With DFT-r2SCAN, we obtain for a neutral Hf-on-Zn antisite (Hf_Zn) (site 1 of 4) in trigonal ordered Hf0.25Ti0.75Zn2 [P3m1, #156] (relative to the pure elements, supercell of 36 atoms) (remark: doubtful) an E_form of 1.47 eV.